Simulation summary

When lateral Au transport along the coincidence interface of the (111) face of Cu with the Si-terminated (111) face of 3C-SiC (13:9 coincidence cell, rotation angle 13.9°, SiC strained by -1.4% and -1.4%) is calculated with r²SCAN (remark: this method missed its lab check; an idealized interface), the solute segregation energy from the preferred site in bulk copper (negative for binding) is -0.40 eV.